Computed values

AMSET without the carriers' screening of phonons (r²SCAN's bands fitted to HSE06's, with spin-orbit coupling) gives MgCd$_2$ZnSb$_4$ in Pc (temperature: 600, bands: hse06, carriers: holes, doping: 19) a thermoelectric power from AMSET for 10¹⁹ holes/cm³ at 600 K of 257 μV/K, an AMSET power factor S²σ at optimal hole doping at 600 K of 14.4 μW/(cm K²), a maximum p-type power factor along the best axis at 600 K from AMSET of 19.9 μW/(cm K²), a ratio of the maximum p-type power factor along the best axis to the worst-axis power factor at the same carrier concentration (AMSET, 600 K) of 2.0 and a dimensionless figure of merit at 600 K, optimized over hole concentration, for an assumed phonon thermal conductivity of 0.56. AMSET without the carriers' screening of phonons (r²SCAN's bands fitted to HSE06's, with spin-orbit coupling) gives CaSn$_4$Te$_5$ in I4/m (temperature: 600, bands: hse06, carriers: holes, doping: 19) a thermoelectric power from AMSET for 10¹⁹ holes/cm³ at 600 K of 343 μV/K, an AMSET power factor S²σ at optimal hole doping at 600 K of 47.1 μW/(cm K²), a maximum p-type power factor along the best axis at 600 K from AMSET of 55.3 μW/(cm K²), a ratio of the maximum p-type power factor along the best axis to the worst-axis power factor at the same carrier concentration (AMSET, 600 K) of 1.3 and a dimensionless figure of merit at 600 K, optimized over hole concentration, for an assumed phonon thermal conductivity of 1.57. AMSET without the carriers' screening of phonons (r²SCAN's bands fitted to HSE06's, with spin-orbit coupling) gives tetragonal CsN3 in I4/mcm (temperature: 600, bands: hse06, carriers: holes, doping: 19) a thermoelectric power from AMSET for 10¹⁹ holes/cm³ at 600 K of 673 μV/K, an AMSET power factor S²σ at optimal hole doping at 600 K of 0.9 μW/(cm K²), a maximum p-type power factor along the best axis at 600 K from AMSET of 0.9 μW/(cm K²), a ratio of the maximum p-type power factor along the best axis to the worst-axis power factor at the same carrier concentration (AMSET, 600 K) of 1.4 and a dimensionless figure of merit at 600 K, optimized over hole concentration, for an assumed phonon thermal conductivity of 0.05. AMSET without the carriers' screening of phonons (r²SCAN's bands fitted to HSE06's, with spin-orbit coupling) predicts that Cs2NiO4 in Pnma (temperature: 600, bands: hse06, carriers: holes, doping: 19) has a thermoelectric power from AMSET for 10¹⁹ holes/cm³ at 600 K of 617 μV/K, an AMSET power factor S²σ at optimal hole doping at 600 K of 0.3 μW/(cm K²), a maximum p-type power factor along the best axis at 600 K from AMSET of 0.6 μW/(cm K²), a ratio of the maximum p-type power factor along the best axis to the worst-axis power factor at the same carrier concentration (AMSET, 600 K) of 5.5 and a dimensionless figure of merit at 600 K, optimized over hole concentration, for an assumed phonon thermal conductivity of 0.02.